Computed values

Task: estimate the MACE-MPA-0+D3(BJ) (machine-learned potential) result for a neutral Se-site vacancy (site 2 of 3) in Ba2TiSe4 (P21/m, #11) (28-atom simulation cell, with respect to the elemental phases).
Answer: formation enthalpy 3.26 eV

Task: estimate the r2SCAN+D3(BJ)-ATM result for a sheet of TaW4S8Se2 (Cm) (2 layers).
Answer: DOS within ~0.2 eV of EF 0.231 states/eV per atom

Task: estimate the r²SCAN result for a (100) slab of Rb2RuCl4Br2 (I4/mmm, #139) (thickness t = 3.6 Å).
Answer: IP 6.02 eV

Q: What does LDA give for the (110) surface of AuSb (Fm-3m) (10.0 Å film) (remark: doubtful: it includes the strain energy of another functional's geometry)?
A: The surface formation energy is 0.90 J m⁻².

Q: What does HISS give for beta-NaFeO2-type LiInS2?
A: The calculated smallest direct gap is 3.833 eV.
In experiments on it, the band gap is 3.57 eV (orthorhombic, direct).

Q: What does r²SCAN give for Ge2SiC (Pm, #6)?
A: The unit-cell parameter a is 6.260 Å, the unit-cell parameter b is 3.536 Å and the c-axis length is 8.654 Å.

Task: estimate the MGGAC result for a (110) slab of Heusler MgPd2Sb (thickness t = 6.8 Å).
Answer: DOS within ~0.2 eV of EF 0.547 states/eV per atom

Task: estimate the HSE06 result for LiZr2N3 (P-3m1, #164).
Answer: calculated band gap Eg 2.76 eV